La4NiGa3 [Pmm2] / DFT-HSE06 / energy of formation -0.56 eV/atom
cubic intermetallic RuPt3 [Pm-3m] / DFT-PBEsol / energy of formation 0.06 eV/atom
hexagonal intermetallic PdCu2Sn2 [P-6m2] / MS2 (remark: doubtful: it includes the strain energy of another functional's geometry) / energy of formation -0.17 eV/atom
cubic intermetallic Ni2Al3In [Pn-3m] / MS1 / energy of formation -0.33 eV/atom
tetragonal intermetallic NaRbAu2 [P4/mmm] / OFR2 / energy of formation -0.19 eV/atom
tetragonal intermetallic TaNi6Cd [P4/mmm] / DFT-HSE06 / energy of formation -0.11 eV/atom
orthorhombic SnPSe [Immm] / optPBE-vdW / energy of formation -0.04 eV/atom
cubic Si3Sb4 [Fd-3m] / DFT-PBEsol / energy of formation 0.35 eV/atom
cubic MgZn3Se4 (magnesium zinc selenide) [P-43m] / DFT-r2SCAN / energy of formation -0.99 eV/atom
rhombohedral Mg2Zn3Se4Te [R3m] / DFT-PBEsol / energy of formation -0.77 eV/atom
tetragonal CoRh3Si8 (cobalt rhodium silicide) [P422] / DFT-PBEsol / energy of formation -0.50 eV/atom
ScGaAl2N4 [Cmmm] / mBEEF / energy of formation -1.15 eV/atom
cubic intermetallic Ti2NbPt [Fm-3m] / DFT-PBEsol / energy of formation -0.57 eV/atom
K6O2S [P-31m] / DFT-PBEsol / energy of formation -1.03 eV/atom
Zr4GeC2P [P-6m2] / LAK / energy of formation -1.01 eV/atom
tetragonal K2AlH5 (potassium aluminum hydride) [P4/mmm] / DFT (LDA) / energy of formation -0.36 eV/atom